Computed values

When a surface Ti atom (bonded to 4 O, and to N of the adsorbate; 1.5 Å below the adsorbate-free surface's top heavy atom) beside the adsorbed product of the step OH* + aniline → NHPh* + H2O on hydroxylated anatase TiO₂(001) at a terminal OH coverage of 4.7 nm⁻² (θ = 0.78 nm⁻²) is calculated with r2SCAN on r2SCAN+rVV10 geometries (remark: the real surface's full reconstruction is left out; the product may have lower forms), the ground-state QTAIM charge of Ti is 2.22 e and the net Bader charge of the core-ionized titanium atom, core-hole charge included is 1.97 e.